Simulation summary

## Cu$_{2}$GeSSe$_{2}$ (Cmc2$_{1}$, No. 36)
N12 results
formation energy: -0.2 eV/atom

## ZrPdPtSiGe (C222, No. 21), 2 + 2 superlattice
PBEsol results
formation energy: -0.7 eV/atom

## Nb$_{4}$Te$_{4}$SeS (Cm, No. 8), 1 + 1 superlattice
GAM results
remark: doubtful: it includes the strain energy of another functional's geometry
formation energy: -0.2 eV/atom

## FePdNi$_{4}$ (P$\bar{3}$m1, No. 164), 2 + 2 superlattice
PBEsol results
remark: doubtful
formation energy: 0.1 eV/atom

## WNi$_{3}$ (P4/mmm, No. 123)
GAM results
formation energy: 0.1 eV/atom

## YLuLa$_{6}$O$_{2}$ (P4/mmm, No. 123), 1 + 1 superlattice
PBEsol results
formation energy: -1.2 eV/atom

## HgZn$_{2}$SeTe$_{2}$ (C222, No. 21)
PET-OMat-S (machine-learned potential) results
formation energy: -0.3 eV/atom

## TiPd$_{2}$Al (P6$_{3}$/mmc, No. 194)
LDA results
remark: doubtful: it includes the strain energy of another functional's geometry
formation energy: -0.7 eV/atom